Within LDA, monoclinic Sn₃ZrSe₇S in Cm is found to have a mixing energy relative to ZrSn₃Se₈ and ZrSn₃S₈ in the P-3m1 structure of -3.396 meV/atom.
triclinic Sn₃ZrSe₃S₅ in P1 was studied in HSE06 (remark: doubtful: it includes the strain energy of another functional's geometry), where its mixing energy relative to ZrSn₃Se₈ and ZrSn₃S₈ in the P-3m1 structure equals 8.439 meV/atom.